First-principles data

DFT (r2SCAN) run on ScMgYS₄ in Imma, orthorhombic, at 600 K finished: lattice thermal conductivity = 4.0 W/(m K), isotopically pure lattice thermal conductivity = 4.0 W/(m K), lattice thermal conductivity in 100 nm grains = 2.6 W/(m K), lattice thermal diffusivity = 2.3 mm²/s, isochoric heat capacity = 1.74 MJ/(m³ K), heat capacity weighted anharmonic linewidth percent of frequency = 2.6